NiAs-type NiBi by DFT (r2SCAN) => energy of formation 0.02 eV per atom [measured: formation enthalpy -7.8 kJ/mol]
Lu3(BO3)(CO3)3 [R-3c, rhombohedral] by DFT (r2SCAN) => electronic permittivity 2.88, lowest optical vibration at Γ -47 cm⁻¹, highest vibration at Γ, with the longitudinal shift 1619 cm⁻¹
Ca2PbCl6 [P-31m, trigonal] by DFT (PBEsol) => energy of formation -2.02 eV per atom
NbVO5 [P21/m] by r2SCAN+D4 => energy of formation -2.69 eV per atom
Sn3SeS2 [P2_1/c, monoclinic] by r2SCAN, of the electrons alone, at long wavelengths => refractive index 3.446, birefringence 0.194
LaGeI [P-3m1] by DFT-LDA => volume 30.4 Å³ per atom
W3Re [Pm-3n, cubic] by DFT (r2SCAN) => theoretical band gap 0.00 eV [measured: band gap 0 eV (A15, a metal, no gap)]
BaGaSbO [R3m, rhombohedral] by hybrid DFT (HSE06) => theoretical band gap 1.29 eV
NaSbP2S6 [P2_1, monoclinic] by r2SCAN+rVV10 => volume 22.6 Å³ per atom
CaCuTeI [P3m1, trigonal] by HSE06+D3 => volume 28.3 Å³ per atom
SrRu2Sb2 [I4/mmm] by DFT (PBEsol) => net moment 0.00 μB per atom
CsHSe [P4/nmm, tetragonal] by DFT (r2SCAN) => energy above competing phases 21 meV/atom
BaAg2GeS4 [I-42m] by r2SCAN, static, by perturbation theory => powder-averaged static d 6.48 pm/V, largest static d for like polarisations 8.86 pm/V
Hg3Te2Br2 [I2_13, cubic] by DFT (r2SCAN) => electronic permittivity 6.81
CaBe2N2 [I4/mcm, tetragonal] by DFT (r2SCAN) => mass of the electrons' large polaron 0.684 mₑ, Fröhlich coupling α of the electrons 1.47, binding of the electrons' large polaron 102.6 meV, Fröhlich coupling α of the holes 4.05, binding of the holes' large polaron 283.1 meV, mean energy of the longitudinal polar phonons 67 meV
Cs2P2S6 [Immm, orthorhombic] by hybrid DFT (HSE06) => theoretical band gap 2.91 eV